Calculated properties

According to GGA-PBEsol, KLiTa2Se6 in R3 has a D$_{calc}$ of 6.215 g cm⁻³, an average distance from each atom to its closest neighbor of 2.561 Å, a length of lattice vector a of 6.922 Å, a c of 17.03 Å and a mean first-shell distance ⟨R⟩ for the Se site of 2.622 Å.

At the GGA-PBEsol level, orthorhombic SnWO$_{5}$ in Pmn2$_{1}$, no. 31 (under uniaxial strain of -1.2% in the [001] direction) shows a strain energy of 1.137 meV/atom and a uniaxial normal stress (compression negative) of -1.965 GPa.

According to GGA-PBEsol, KLaHf2O6 in I-42m (+3% uniaxial strain along [001]) has a lowest Γ-point phonon frequency excluding acoustic modes (imaginary reported as negative) of -69.24 1/cm.

At the MACE-MPA-0 (machine-learned potential) level, WVN2 in P4/mmm shows an elastic modulus C$_{11}$ of 417.7 GPa, an elastic modulus C$_{12}$ of 441.7 GPa, an elastic modulus C$_{13}$ of 153.9 GPa, an elastic modulus C$_{33}$ of 618.1 GPa and an elastic modulus C$_{44}$ of 10.72 GPa.